compound & symmetry & method & result \\
\hline
KAl(CO3)(OH)2 & Cmcm & r2SCAN & dE_g/dP 167 meV/GPa; calculated volume deformation potential of the band gap a$_V$ -6.91 eV; calculated dE_g^dir/d ln V -6.91 eV; incompressibility K 41.3 GPa \\
C$_9$H$_9$Br$_2$CuN$_2$ & C2/m & r2SCAN+rVV10 & dE_g/dP 17.8 meV/GPa; calculated volume deformation potential of the band gap a$_V$ -0.28 eV; calculated dE_g^dir/d ln V -0.73 eV; incompressibility K 16.0 GPa \\
KMgBO$_3$ & P2$_1$3 & r2SCAN & dE_g/dP 83.3 meV/GPa; calculated volume deformation potential of the band gap a$_V$ -5.18 eV; calculated dE_g^dir/d ln V -5.28 eV; incompressibility K 62.1 GPa \\
EuMgNiH$_4$ & P2$_1$3 & r2SCAN & dE_g/dP -20.9 meV/GPa; calculated volume deformation potential of the band gap a$_V$ 1.14 eV; calculated dE_g^dir/d ln V 1.03 eV; logarithmic volume derivative of the magnetic moment 0.04; incompressibility K 54.4 GPa \\